DFT results

Calculations on RhScLiSb (F4̄3m, cubic) with r²SCAN+SOC yield a mean electron mass of 0.49 electron masses.
With r²SCAN+D3(BJ), we obtain for Sn₃S₃Se₂Te (P3m1, trigonal) (under biaxial strain of -1.6% in the (0001) plane) a lattice constant a of 3.718 Å, a lattice constant c of 18.83 Å, a density of 5.434 g/cm³, a mean distance to the nearest neighbour of 2.653 Å, a shortest distance from Te to its first shell of neighbours of 2.890 Å and a longest distance from Te to its first shell of neighbours of 2.890 Å.
Calculations on Ir₇Zr (Fm3̄m, cubic) (uniaxial strain ε = +1% along [110]) with PBEsol yield a calculated band gap of 0.00 eV.
Calculations on SnCoTl₂Te₄ (I4̄2m, tetragonal) with HSE06 yield a largest spin moment on one atom of 2.513 μB.
With PBEsol, we obtain for FeBe₅ (F4̄3m, cubic) (AFM, alternating (001) planes) a net moment of 0.00 μB per atom.
Calculations on SnHfCa₂PN₃ (Pm, monoclinic) with r2SCAN yield a volume of 15.7 Å³ per atom.
Calculations on Nb6Mo (C2/m) with TASK yield a density of states within about 0.2 eV of the Fermi level of 1.111 states/eV per atom.
With WC, we obtain for In₂S₂Te (Immm, orthorhombic) an energy of formation of -0.38 eV per atom.
Calculations on Ni₅RhWTa (Amm2, orthorhombic) with OFR2 (remark: doubtful: it includes the strain energy of another functional's geometry) yield an energy of formation of -0.24 eV per atom.
Calculations on PrRbS₂ (R3̄m, rhombohedral) (under biaxial strain of -0.75% in the (0001) plane) with PET-OMat-S (machine-learned potential) yield an energy relative to the unstrained cell of 0.919 meV/atom and a mean in-plane stress, positive in tension of -0.649 GPa.
With PET-OMat-S (machine-learned potential), we obtain for YInGaScN₄ (Pm, monoclinic) (remark: without LO-TO splitting) a top optical phonon of 603 cm⁻¹.
Calculations on AlGaAu₂Y (P4/nmm, tetragonal) (under biaxial strain of +0.8% in the (001) plane) with r2SCAN (remark: doubtful) yield an energy relative to the unstrained cell of 0.948 meV/atom.